Simulation summary

gas-phase dissociative ionization e⁻ + SiHMe2Cl → SiHMeCl⁺ + CH3 + 2 e⁻ / B2GP-PLYP-D3(BJ)//ωB97X-D3(BJ) (remark: not checked against measurements) / thermochemical onset at 0 K: 11.04 eV